Simulation summary

With r²SCAN, we obtain for Ti on the Si site at the (101) twin boundary in MnP-type NiSi (GB solute coverage = 0.99 atoms nm⁻²) (remark: a lower structure may exist) a shortest Ti-Ni distance of 2.41 Å, a shortest Ti-Si distance of 2.77 Å, a Bader charge of the Ti solute of 1.48 e and an expansion normal to the boundary, relative to the clean one of 0.03 Å.